First-principles data

When an ultrathin sheet of monoclinic HfTaSe2Te2 [Pm] (3 monolayers) is calculated with DFT (LDA) (remark: doubtful), the workfunction is 5.11 eV.